Calculated properties

LuPdGa2 (Cmcm), (041) surface
functional: r2SCAN+rVV10
surface formation energy: 1.67 J/m²

CuGePS (R3m), (01-18) surface
functional: r2SCAN meta-GGA
surface formation energy: 0.71 J/m²

Zn3BeTe4 (P-43m), (310) surface
functional: r2SCAN+rVV10
remark: perhaps lowered by a distortion
surface formation energy: 0.62 J/m²

Zr$_5$AlSn$_2$(100) (I4/mcm, #140)
functional: DFT (PBEsol)
surface formation energy: 1.75 J/m²